Calculated properties

Formula, Case, Method, Remark, Energy relative to the unstrained structure [meV/atom], avg. in-plane stress (+ = tension) [GPa]
paramontroseite vanadium dioxide, +1% isotropic strain within the (001) plane, MACE-MPA-0 (machine-learned potential), doubtful: it relaxed to a cell whose proportions differ from the given one's by over 8%, 2.047, 2.861